First-principles data

compound, space group, theory, net magnetization [μB/atom]
Nb4MnFe5Al2, Amm2, MS1, 0.72